DFT results

GdFe2B2 (I4/mmm, no. 139), (101) facet, film thickness 6.7 Å by PBEsol+DMFT → largest screened d-shell local moment in the paramagnetic phase 1.165 μ_B, instantaneous d-shell moment (maximum over sites) 1.974 μ_B
Sc8MnFeAl6 (I4/mmm, no. 139) by r²SCAN → crystallographic density D_x 3.462 g cm⁻³, mean nearest-neighbour distance 2.897 Å, cell parameter a 4.717 Å, c-axis length 27.26 Å, mean Fe–neighbor distance (8 nearest neighbors) 2.849 Å, mean Mn–neighbor distance (8 nearest neighbors) 2.849 Å
In9Sn2Bi (P4/mmm, no. 123), neutral antisite tin on the indium sublattice (site 3 of 4), supercell of 24 atoms by r²SCAN+SOC → N(E) within ~0.4 eV of E_F 0.489 states/eV per atom
Sc4AsP2Se (P4/mmm, no. 123) by GGA-PBEsol → N(E) within ~0.4 eV of E_F 0.240 states/eV per atom, G_VRH 65.22 GPa, VRH Young's modulus 160.7 GPa, largest normal-mode wavenumber at the simulation cell's Brillouin-zone center 306.2 cm-1, energy of mixing ΔE_mix (reference states: Sc4As3Se and Sc4P3Se, both in space group Pm-3m) 5.990 meV per atom, Poisson's ratio (Voigt–Reuss–Hill average) 0.232
MgSnAt4 (C2/m, no. 12), freestanding sheet, 1L by rVV10 → E_vac − E_VBM 5.44 eV
K2NiF4-type Ca2SiO4 (I4/mmm), Sb substituting for Si, 1 in 5 by GW (G₀W₀@r²SCAN) → calculated largest eigenvalue gap in the neighborhood of the Fermi level 3.365 eV, calculated HOMO-LUMO energy gap ΔE_HL 1.778 eV
HfTi7C2N2 (Pmm2, no. 25) by HSE → N(E) within ~0.4 eV of E_F 0.398 states/eV per atom
CoPtCu4 (P-3m1, no. 164) by EAM (force field) (remark: without LO-TO splitting) → highest Γ-point phonon frequency 283 cm-1
FePt2, (10-10) film, about 13 Å thick by GGA-PBEsol → magnetization M 1.30 Bohr magnetons per atom
Ni (R-3m, no. 166), (0001) facet, film thickness 12.0 Å by BEEF-vdW → N(E) within ~0.2 eV of E_F 1.795 states/eV per atom, spin polarization near the Fermi level -82.40 %, largest local magnetic moment (spin contribution) 0.679 μ_B
Na2AcSbTe4 (P2/m), P substituting for Te (next to 2 Ac, 3 Na and 1 Sb), 1 in 16 by HSE (remark: doubtful: the cells may differ in a second way, such as a distortion that only some of them made, so their differences needn't come from the stated change) → calculated largest eigenvalue gap in the neighborhood of the Fermi level 1.480 eV
thortveitite-type Sc2Ge2O7 (C2/m), Pb substituting for Sc, 12.5% Pb by HSE03 → calculated largest eigenvalue gap in the neighborhood of the Fermi level 3.336 eV, calculated HOMO-LUMO energy gap ΔE_HL 0.922 eV, net spin magnetisation per cell 1 μ_B, largest local magnetic moment (spin contribution) 0.214 μ_B
Ti4RhAg, (110) thin film, thickness t ≈ 8 Å by HSE (remark: doubtful: the cells may be in different spin or electronic states, so their differences needn't come from the stated change) → work function 4.05 eV
AlB2-type TiB2 (P6/mmm, no. 191), substitutional phosphorus on the boron site, substitution level 1/16 by MS-B86bl → N(E) within ~0.4 eV of E_F 0.231 states/eV per atom
TaNb14Rh (P4/mmm, no. 123), neutral missing niobium atom (site 5 of 5), 32-atom supercell, referenced to the pure elements by GGA-PBEsol → formation energy 3.21 eV
Sn3Ge5C2 (Imm2, no. 44) by PET-OMAD-S (machine-learned potential) → G_VRH 29.98 GPa, VRH Young's modulus 79.67 GPa, Poisson's ratio (Voigt–Reuss–Hill average) 0.329, Vickers hardness (empirical model) 4.527 GPa, v_L (polycrystal) 4.458 km s⁻¹, aggregate shear-wave velocity V_S 2.251 km s⁻¹